Calculated properties

a-InGaZnO<sub>4</sub> at a low density of 5.24 g/cm³, O atom (neighbours Ga at 1.85 Å (which has 3 O), In at 2.05 Å (5 O), In at 2.15 Å (5 O); 2.79 Å from the defect) at an O vacancy (charge +1; the missing O was bonded to 1 Ga and 3 Zn; nearest metals Ga at 1.8 Å, Zn at 2.5 Å, Zn at 2.5 Å, Zn at 2.7 Å and Zn at 3.7 Å) by r²SCAN (remark: a learned potential made the glass; this form is never the stable one in HSE06) → atomic s spin population ρ<sub>s</sub> in the PAW sphere 0.008 electrons, spin-up minus spin-down p occupancy of the atom's PAW sphere 0.066 electrons
Si [No. 227], ordered alloy formed by replacing 1 out of every 16 Si atoms with C, neutral Si15C cell of symmetry F-43m, in tension along [111], other stresses relaxed by r²SCAN (remark: the structure may change to another form before the highest stress) → separation of the silicon–carbon neighbours most extended by the load at 10.6% applied tensile strain 2.728 Å, separation of the silicon–carbon neighbours most extended by the load at 11.2% applied tensile strain 2.818 Å, separation of the silicon–carbon neighbours most extended by the load at 12.5% applied tensile strain 3.018 Å, separation of the silicon–carbon neighbours most extended by the load at 15% applied tensile strain 3.349 Å, separation of the silicon–carbon neighbours most extended by the load at 17.5% applied tensile strain 3.710 Å, separation of the silicon–carbon neighbours most extended by the load at 18.8% applied tensile strain 3.842 Å
the reaction MoO2I2* + Al* → MoO2I* + AlI* on Mo(321) by rev-vdW-DF2 → d(Mo–I) at the transition state for the bond being cleaved 4.52 Å, I-Al separation at the saddle point for the nascent bond 3.42 Å, absolute value of the transition-state imaginary frequency, frozen slab 25 cm⁻¹, net Bader charge on the adsorbate in the activated complex -1.75 e, zero-point energy contribution to the forward activation barrier 0.00 eV
methylated amorphous SiO2 (a model of SiOCH), with 2.8 Si-CH3 and 1.4 OH per nm², bis(2,4-dimethylpentadienyl)ruthenium adsorbed on a full inhibitor layer of acetic acid (bound by AcOH + OH* → C2H3O2* + H2O; 0.7 per nm²), 1.45 nm² cell by transition-state theory on r²SCAN+rVV10 (remark: not checked against measurements; one patch of a glass that a learned potential made; the slab may have a lower form; with estimated vibrations) → log10(k<sub>des</sub>/s⁻¹) for molecular desorption at 150 °C 12.9
reaction cyclo[C(C(C)(CH))CHCHC(CH2)CHCH]* → cyclo[C(CC)CHCHC(CH2)CHCH]* + CH* on Ru(0001) by optB88-vdW//rev-vdW-DF2 (remark: the same calculation in rev-vdW-DF2 missed its lab check) → forward activation barrier from the adsorbed reactant 0.93 eV
amorphous Al<sub>2</sub>O<sub>3</sub> with 7.2 OH/nm², functionalized by O-H* + MoOCl<sub>4</sub> → O-MoOCl<sub>3</sub>* + HCl, reaction MoOCl3* + H2 → MoHOCl2* + HCl, 1.11 nm² cell by optB88-vdW//r²SCAN+rVV10 (remark: not checked against measurements; one patch of a glass that a learned potential made; the slab has a lower form) → activation barrier relative to the adsorbed state 1.07 eV, saddle-point energy relative to the isolated reactants 0.94 eV, reaction energy before product desorption, relative to the separated reactants 0.71 eV, reaction energy from the separated reactants to the separated products 1.11 eV, desorption energy E<sub>des</sub> of the gas-phase product 0.40 eV
unsupported (112) nanosheet comprising 8 cationic layers of t-HfO<sub>2</sub> (P42/nmc), indexed on a 3.6 × 3.6 × 5.2 Å cell, with 2 H2O taken up on each face per 36 Å² cell by one-shot HSE06 on r²SCAN+rVV10 orbitals and geometries (remark: not checked against measurements; it may have no barrier to the lower form; sensitive to the arrangement of H; only metastable; the k-mesh can miss a band edge) → ionisation energy (mean of both faces) 6.54 eV, mean of the top- and bottom-surface EAs 0.77 eV, calculated band gap E<sub>g</sub> (counting any surface states) 5.8 eV
the aqueous cleavage of the Si-Ge bond of SiH(OH)2-GeH3 (a cluster model of SiGe) by water, 3 further explicit waters, in pure water, associative path by PBE0-D3(BJ)/SMD//B3LYP-D4 (remark: this method missed its lab check; the change with temperature is unreliable; a lower path may exist; ωB97M-V's barriers for Ge and SiGe are far above those from measured etch rates) → decadic logarithm of the Eyring–Polanyi rate per bond in s⁻¹ at 80 °C in neat water 0.4, decadic logarithm of the Eyring–Polanyi rate per bond in s⁻¹ at 160 °C in neat water 1.5